B4 N1 Sc2 Ti1 (space group #166) by r²SCAN → modulus of rigidity (G) 215 GPa, modulus of elasticity 487 GPa
lithium iron telluride LiFe3Te4 (space group #215) by r²SCAN → modulus of rigidity (G) 12 GPa, modulus of elasticity 32 GPa
Tl4In8Sn3Te19 (space group C2) by r2SCAN+rVV10 → modulus of rigidity (G) 10 GPa, modulus of elasticity 25 GPa
zirconium nitride Zr8N7 (space group #12) by r²SCAN → modulus of rigidity (G) 134 GPa, modulus of elasticity 338 GPa
Ge1 Mn2 Te4 (space group #62) by r²SCAN → modulus of rigidity (G) 19 GPa, modulus of elasticity 49 GPa
PtTi3O8 (space group P-421m) by r2SCAN+U → modulus of rigidity (G) 66 GPa, modulus of elasticity 175 GPa
Ga2IrNb3O12 (space group P21/c) by r²SCAN → modulus of rigidity (G) 96 GPa, modulus of elasticity 252 GPa
zinc tungsten molybdenum oxide Zn2WMo2O8 (space group #36) by r²SCAN → modulus of rigidity (G) 75 GPa, modulus of elasticity 198 GPa
silver beryllium telluride Ag2Be7Te8 (space group #115) by r2SCAN+rVV10 → modulus of rigidity (G) 37 GPa, modulus of elasticity 92 GPa
strontium lanthanum telluride SrLa3Te4 (space group #221) by r2SCAN+rVV10 → modulus of rigidity (G) 28 GPa, modulus of elasticity 71 GPa
SrAgAl3 (space group I4mm) by r²SCAN → modulus of rigidity (G) 38 GPa, modulus of elasticity 95 GPa
Ca2SnO4 (calcium orthostannate) (space group #55) by r²SCAN → modulus of rigidity (G) 71 GPa, modulus of elasticity 181 GPa
Li3TaO4 (lithium orthotantalate) (space group #12) by GGA-PBEsol → modulus of rigidity (G) 56 GPa, modulus of elasticity 139 GPa
zirconium telluride Zr2Te3 (space group #148) by r2SCAN+rVV10 → modulus of rigidity (G) 38 GPa, modulus of elasticity 93 GPa
erbium cobalt antimonide ErCoSb (space group #216) by GGA-PBEsol → modulus of rigidity (G) 55 GPa, modulus of elasticity 142 GPa
As1 Ga1 Se1 Si1 (space group #160) by r2SCAN+rVV10 → modulus of rigidity (G) 24 GPa, modulus of elasticity 58 GPa